We ran GGA-PBE on WMoO6 (space group Pmma, No. 51) ((100)-plane biaxial strain: -2%) (remark: doubtful: the gap is so narrow that the bands may be inverted) and found that its electron effective mass m* is 0.23 m0. When GeSi3O8 (space group Pmmm, No. 47) (-1% [001] uniaxial strain) is calculated with GGA-PBE, the electron effective mass m* is 0.42 m0. We ran PBE+D3(BJ) on AsTaF8 (space group Cmmm) (at 1 GPa) (remark: doubtful: the result may have an error that comes from the set-up or the analysis) and found that its electron effective mass m* is 1.72 m0. When fluorite-type PbF2 is calculated with GGA-PBEsol, the electron effective mass m* is 0.68 m0. When HfPtS4 (space group P2/m) is calculated with r2SCAN+D3(BJ), the electron effective mass m* is 0.44 m0. We ran GGA-PBEsol on SnSiO4 (space group F-43m, No. 216) and found that its electron effective mass m* is 0.47 m0. When tetragonal BiOI (space group P4/nmm, No. 129) is calculated with GGA-PBE, the electron effective mass m* is 0.27 m0. When AlB7N8 (space group Pmm2) is calculated with optB88-vdW (remark: doubtful), the electron effective mass m* is 0.84 m0. In experiments on SiO2 (amorphous), the electron mass is 0.5 m_e (film, tunnelling effective mass, thermally grown thin oxide, Fowler-Nordheim tunnelling). We ran DFT-LDA on alpha-cristobalite SiO2 (space group P4_32_12, No. 96) (pressure: 2.5 GPa) and found that its electron effective mass m* is 0.49 m0. When GaAl3N4 (space group P-43m, No. 215) is calculated with GGA-PBEsol, the electron effective mass m* is 0.44 m0. We ran PW91 on ScGaAl2N4 (space group P-42m, No. 111) and found that its electron effective mass m* is 0.31 m0. When ZrSiO4 (space group Cmmm, No. 65) (pressure: 3 GPa) is calculated with r²SCAN, the electron effective mass m* is 0.63 m0. When YScAlN3 (space group C2/m) is calculated with PW91, the electron effective mass m* is 0.28 m0. We ran PBE+D3(BJ) on BeBrCl (space group Pbam, No. 55) and found that its electron effective mass m* is 0.47 m0. When Sb2Te2S (space group R3m) is calculated with DFT-LDA (remark: doubtful), the electron effective mass m* is 0.14 m0. As measured, unstrained KTaO3 (perovskite, Pm-3m) has an electron mass of 0.8 m_e (density-of-states, Seebeck coefficient). When KTaO3 (space group Pm-3m) (-3.6% biaxial strain in the (001) plane) is calculated with DFT-LDA, the electron effective mass m* is 0.36 m0. We ran r²SCAN on Cs2CO3 (space group P6_3/mcm, No. 193) and found that its electron effective mass m* is 0.59 m0. We ran GGA-PBE on Ge2N2O (space group Cmc2_1, No. 36) ((001)-plane biaxial strain: +1%) and found that its electron effective mass m* is 0.31 m0. We ran GGA-PBEsol on MgCdSnGeO6 (space group R3, No. 146) (-2% [1-100] uniaxial strain) and found that its electron effective mass m* is 0.23 m0. We ran r²SCAN on GaLuO3 (space group R32, No. 155) and found that its electron effective mass m* is 0.32 m0. When Ge3SiO8 (space group P2, No. 3) ((001)-plane biaxial strain: +0.5%) is calculated with GGA-PBE, the electron effective mass m* is 0.24 m0. When LiCu7O4 (space group C2/m, No. 12) is calculated with PBE+D3(BJ), the electron effective mass m* is 3.00 m0. We ran GGA-PBEsol on CdSnO3 (space group R32) (+1.5% uniaxial strain along [1-100]) and found that its electron effective mass m* is 0.15 m0. When CsRbSnF6 (space group P3m1, No. 156) ((10-10)-plane biaxial strain: +2%) is calculated with DFT-LDA, the electron effective mass m* is 0.67 m0.